1. Ag2CaSr (Amm2): BEEF-vdW calculated energy gap 0.00 eV
2. CoTiGe2Si2 (R3m): DFT-HSE06 calculated energy gap 0.00 eV